Q: What does HISS+SOC give for tetragonal Pt₂RhTi₃ (P4/mmm, no. 123)?
A: The density of states within about 0.2 eV of the Fermi level is 0.622 states/eV per atom.

Task: estimate the PET-OMAD-S (machine-learned potential) result for hexagonal Cu₃Pt (P6₃/mmc, no. 194) (remark: without LO-TO splitting).
Answer: highest zone-center phonon 253 cm⁻¹

Q: What does PBEsol+DMFT give for trigonal Zn₂InNi₂Ca (P3̄m1, no. 164)?
A: The calculated band gap is 0.0 eV.

Q: What does DFT (PBEsol) give for monoclinic TiAg₂BaF₈ (P2/m, no. 10) (+1.5% biaxial strain in the (100) plane, other dimensions held)?
A: The lowest optical phonon at the zone centre (negative if imaginary) is 37.77 cm⁻¹, the mean electronic relative permittivity is 2.931 and the long-wavelength refractive index (mean over directions) is 1.712.

Task: estimate the PET-OMAD-S (machine-learned potential) result for orthorhombic ordered Hg₀.₇₅Mg₀.₂₅S₀.₅Se₀.₅ (Cmm2, no. 35) (remark: without LO-TO splitting).
Answer: highest zone-center phonon 329 cm⁻¹

Q: What does optB86b-vdW+U give for cubic ScGd₃O (Pm3̄m, no. 221) (remark: not the ground state)?
A: The density of states within about 0.2 eV of the Fermi level is 0.891 states/eV per atom, the spin polarisation near the Fermi level is -17.01 % and the largest spin moment on one atom is 6.982 μB.

Q: What does DFT (r2SCAN) give for ReB2-type RuB₂ (P6₃/mmc, no. 194)?
A: The lattice constant a is 2.912 Å, the lattice constant c is 7.246 Å, the density is 7.660 g/cm³, the mean distance to the nearest neighbour is 1.962 Å, the shortest distance from Ru to its first shell of neighbours is 2.194 Å and the longest distance from Ru to its first shell of neighbours is 2.206 Å.
In experiments on RuB2 (Pmmn), the density is 7.567 g/cm³ (X-ray).

Task: estimate the hybrid DFT (HSE06) result for hexagonal PdNbS₂ (P6̄m2, no. 187).
Answer: formation energy -1.0 eV per atom

Task: estimate the r²SCAN+rVV10 result for tetragonal Zn₂Pt₄La (I4/mmm, no. 139).
Answer: density of states within about 0.2 eV of the Fermi level 0.450 states/eV per atom

Task: estimate the hybrid DFT (HSE06) result for Rb2CrBr4 (I4/mmm) (on the lattice of Rb2CrCl4) (remark: without LO-TO splitting).
Answer: highest zone-center phonon 241 cm⁻¹

Q: What does HSEsol give for hexagonal Sn₃Ag₂Ba (P6/mmm, no. 191) (remark: without LO-TO splitting)?
A: The highest zone-center phonon is 166 cm⁻¹.

Q: What does DFT (PBEsol) give for monoclinic NbAlO₄ (C2/c, no. 15)?
A: The static dielectric constant is 27.
In experiments on NbAlO4 (C2/m), the static permittivity is 12 (ceramic, microwave frequency).

Task: estimate the hybrid DFT (HSE06) result for monoclinic BaHBrCl (Pm, no. 6).
Answer: calculated smallest direct gap 6.340 eV

Task: estimate the PET-OMat-S (machine-learned potential) result for IrRh5Ni3 (P31m).
Answer: volume 13 Å³ per atom

Task: estimate the DFT (PBEsol) result for monoclinic AgCuLa₂Zn₂P₄ (Cm, no. 8).
Answer: formation energy -0.8 eV per atom

Q: What does r²SCAN+rVV10 give for BeAl2TeSe3 (P1)?
A: The energy of mixing from BeAl2Te4 and BeAl2Se4 in the I-4 structure is 17.95 meV/atom.